Simulation summary

1. bilayer of H-WSTe (S-W-Te from the bottom) on WSe2 midway between AbA BcB and AbA CaC stacking, stacking sequence read from the bottom up, capital letters denote anions, lattice-matched by strain: optB86b-vdW (remark: not checked against measurements; sensitive to the choice of valence shells) stacking energy relative to AbA BcB 20.89 meV per unit cell, perpendicular distance between facing atomic planes of neighbouring layers 3.190 Å
2. an isolated pair of neutral Cr and Zr atoms, lowest electronic state found, head-on collision, by centre-of-mass energy: scalar-relativistic MP2 (remark: not checked against measurements; far from CCSD(T), as second order isn't enough) minimum interatomic separation R_min in a collision at 1 eV 1.424 Å, minimum interatomic separation R_min in a collision at 3 eV 1.399 Å, minimum interatomic separation R_min in a collision at 10 eV 1.327 Å, minimum interatomic separation R_min in a collision at 30 eV 1.197 Å
3. Ni3Al (Pm-3m), O migration by the interstitial mechanism, under 1 bar of O2, as if the solution stayed dilute and no compound formed: r2SCAN+rVV10 + harmonic transition-state theory on rescaled r2SCAN geometries and vibrations (remark: not checked against measurements; run without spin, though r2SCAN would give the crystal moments) log₁₀[Φ/(atoms m⁻¹ s⁻¹)] at 800 °C 15.8
4. the reaction Ti(C2H5)Cl3* → TiCl3* + C2H5* on Al-terminated Al3Ti(110): r2SCAN+rVV10//rev-vdW-DF2 (remark: the same calculation in rev-vdW-DF2 missed its lab check) barrier height from the adsorbed reactant to the transition state 0.60 eV
5. substrate-free HfO2 film with a thickness of 8 cation layers, cut parallel to the (110) plane of the polar Pca21 crystal, polar axis along c, 3 O per surface replaced by 2 F each, per 36 Å² cell: one-shot HSE06 on r2SCAN+rVV10 orbitals and geometries (remark: not checked against measurements; it may have no barrier to the lower form; only metastable) γ_surf (mean of both faces, relative to the crystal and free HF and H2O at 0 K) -0.88 J/m^2, energy with respect to the bulk monoclinic (P21/c) phase and isolated HF and H2O molecules at 0 K -179.9 meV per cation, ΔE_rxn per O exchanged for 2 F (clean-slab reference, HF consumed, H2O formed, negative if favored) -1.941 eV, ionization energy shift with respect to the bare film (referenced to the bulk band edge, average of both faces) 3.72 eV
6. HCN* → CH* + N* on the Ni/Si-terminated NiSi(010) surface (lattice parameters b < a < c): harmonic transition-state theory on optB88-vdW//rev-vdW-DF2 (remark: the same calculation in rev-vdW-DF2 missed its lab check on barriers) log10 kf(200 °C) in s⁻¹ 1.5, log10 kf(300 °C) in s⁻¹ 3.5, log10 kf(400 °C) in s⁻¹ 4.9, common logarithm of the rate constant of the back reaction in s⁻¹ per site, at 300 °C and unit coverages -3.3, reactive sticking coefficient at 300 °C (log10) 0.0
7. gas-phase EI fragmentation pathway La(NH2)2 + e⁻ → [La(NH2)]⁺ + NH2 + 2e⁻: r2SCAN-D4//ωB97X-D3(BJ) (remark: not checked against measurements) thermochemical threshold at 0 K 8.91 eV
8. bond scission in CHOH* to give CH* and OH* on the N-terminated ε-TaN(10-11) slab: harmonic transition-state theory on optB88-vdW//rev-vdW-DF2 (remark: the same calculation in rev-vdW-DF2 missed its lab check on barriers) log10 kf(200 °C) in s⁻¹ 13.0, log10 kf(300 °C) in s⁻¹ 13.1, log10 kf(400 °C) in s⁻¹ 13.1, common logarithm of the rate constant of the back reaction in s⁻¹ per site, at 300 °C and unit coverages -8.0
9. H3O⁺-assisted Si–O bond scission by aqueous HF in the SiF3–OB(OH)2 cluster model of borosilicate glass, 1 M pre-complexed etchant, +3 explicit H2O, associative route: ωB97M-V/SMD//B3LYP-D4 (remark: this method missed its lab check) contribution of the gas-phase electronic energy to Δ‡G at T = 25 °C -4.2 kJ mol⁻¹, continuum solvation contribution to ΔG‡ at 25 °C -26.2 kJ mol⁻¹, ZPE contribution to ΔG‡ at 25 °C 17.4 kJ mol⁻¹, thermal enthalpy term ΔH‡_therm of the Gibbs energy of activation at 25 °C -2.3 kJ mol⁻¹, activation entropy term −TΔS‡ at 25 °C 60.3 kJ mol⁻¹
10. amorphous Al2O3 with 7.2×10¹⁴ OH/cm², inhibitor layer of 1-hexyne (bound by BuCCH + H* → C6H11*), lateral cell area 1.11 nm², 0.9 molecules per square nanometre: r2SCAN+rVV10 (remark: one patch of a glass that a learned potential made; sensitive to the site; the slab has a lower form; this layer may not form) fraction of the surface shadowed by the molecules' van der Waals spheres 0.34, diameter of the largest opening between the molecules 6.0 Å, ⟨z_top⟩ of the adsorbed molecules relative to the surface 2.5 Å
11. hydroxylated anatase TiO2 (001) slab, 4.7 terminal OH per nm², 4.7 OH per nm² replaced by Br, periodic surface cell, 1.28 nm² in area: r2SCAN+rVV10 mean net atomic charge (Bader) of added Br with 1 Ti neighbors -0.49 e, average Br–Ti bond length of added Br bonded to 1 Ti 2.397 Å
12. 4H-SiC (P63mc), P on Si's site next to a vacancy of Si, 4H polytype, charge -2, spin 1/2, on the hexagonal site of Si and the quasi-cubic site of Si, about C1 symmetry, nucleus: Si with 4 C at 1.83 to 1.90 Å, 1.83 Å from the atom with the most spin: PBEsol on HSE06 geometries net unpaired spin inside the atomic Voronoi polyhedron 0.010 electrons